Crystal, Space group, Functional, Result
NaTi2(AsO4)3, R-3c, r2SCAN shifted to the HSE06 gap, long-wavelength limit of the optical refractive index n_∞ 1.83; optical permittivity ε_opt 3.36; real part of the complex refractive index at 589 nm 1.88; Δn(λ → ∞) 0.001; optical birefringence at 589 nm 0.001; constringence 26
AuInTe2, Pccm, r2SCAN+rVV10, average electron effective mass 0.26 m0
Ag6Au5, C2/m, r2SCAN meta-GGA, Fermi-level DOS projected onto Ag 4d orbitals (per eV per Ag atom) 0.038; Fermi-level DOS projected onto Au 5d orbitals (per eV per Au atom) 0.076
Sr5Mg2Sb5F, Cmcm, r2SCAN+rVV10, principal EFG component V_zz at the Mg site 0.80 ×10²¹ V/m²; EFG asymmetry parameter η at the Mg site 0.65; magnitude of C_Q(Mg) 3.84 MHz; Mg NQR frequency ν_NQR (highest line) 1.08 MHz; principal EFG component V_zz at the F site 1.56 ×10²¹ V/m²; EFG asymmetry parameter η at the F site 0.07
C11H12O5, P1, r2SCAN+rVV10 shifted to the HSE06 gap, direct absorption edge (α = 1 μm⁻¹) 4.60 eV; computed absorption edge offset above E_g 0.01 eV; direct absorption edge (α = 10 μm⁻¹) 4.87 eV; direct-transition absorption coefficient α(589 nm) 0.00 per μm; photovoltaic efficiency limit of a 0.5 μm film from direct optical transitions 0.0 %
AuGaTe4, C2/m, r2SCAN+rVV10, gold 5d occupation number per atom 9.5; centroid of the occupied Au 5d PDOS (E_F = 0) -4.97 eV; gallium 4s occupation number per atom 1.2; centroid of the occupied Ga 4s PDOS (E_F = 0) -6.74 eV; gallium 4p occupation number per atom 2.0; tellurium 5s occupation number per atom 1.8
ZrNi6Sn, P4/mmm, r2SCAN meta-GGA, interband contribution to ε_2 at 0.5 eV 12; interband contribution to ε_2 at 0.75 eV 45; interband contribution to ε_2 at 1 eV 73; interband contribution to ε_2 at 1.25 eV 50; interband contribution to ε_2 at 1.5 eV 45; interband contribution to ε_2 at 2 eV 22
KCr3F9, Amm2, r2SCAN+U, current spin polarization 100 %
C16H16N4O4, P-1, r2SCAN+rVV10, elastic constant C24 4.6 GPa; elastic constant C25 16.6 GPa; elastic constant C26 23.7 GPa; elastic constant C34 -3.7 GPa; elastic constant C35 17.1 GPa; elastic constant C36 17.5 GPa
Sr3Mg2In4, C2/m, r2SCAN meta-GGA, average Sr Bader charge 1.33 e; average Mg Bader charge 1.19 e; average In Bader charge -1.59 e
TaVCrRu, F-43m, r2SCAN meta-GGA, shortest Ta–Cr bond length 2.63 Å; shortest V–Ru bond length 2.63 Å
Mn2FePd8, C2/m, r2SCAN meta-GGA, atomic volume 14.7 Å³ per atom
C13H10Cl2O3, P-1, r2SCAN+rVV10, average C Bader charge 0.20 e; average H Bader charge 0.14 e; average O Bader charge -1.17 e; average Cl Bader charge -0.25 e
AcAuSbH, P3m1, r2SCAN meta-GGA, m_h (∥ ab) 0.096 m0; effective hole mass along the crystallographic c axis 0.37 m0
δ-Pu, -, r2SCAN meta-GGA, plasma energy 5.27 eV; root-mean-square Fermi velocity 3.37 ×10⁵ m/s; ρ_0λ product 6.71 ×10⁻¹⁶ Ω m²
ZrBr, R-3m, r2SCAN+rVV10, average Bader volume of Zr 20.8 Å³; average Bader volume of Br 29.4 Å³